{"formula": "Cd2S2TeZn(010) slab", "sg": "Imm2, orthorhombic", "case": "film thickness 8.4 Å", "xc": "DFT-HSE06", "electron affinity χ [eV]": 3.8}